tetragonal Mn4Mg4Si3Ge (space group I4mm) by DFT-PBEsol (remark: not the ground state) => alloy formation enthalpy from the P4/nmm parent compounds MgMnSi and MgMnGe 1.222 meV/atom, ν_H 0.267, v_L (polycrystal) 6.322 km/s, v_t (polycrystal) 3.567 km/s, Debye temperature derived from elastic moduli 476.4 K